{"formula": "amorphous InGaZnO₄ (a-InGaZnO₄)", "case": "O atom (bonded to 2 In, 1 Ga and 1 Zn; 3.06 Å from the defect) at an O vacancy (charge 0; the missing O was bonded to 1 In, 1 Ga and 2 Zn; nearest metals Ga at 1.5 Å, Zn at 1.7 Å, In at 2.3 Å, Zn at 2.6 Å and Zn at 3.3 Å)", "xc": "HSE06 on r²SCAN geometries", "remark": "such values missed their lab check; a learned potential made the glass", "¹⁷O C_Q [MHz]": 2.84}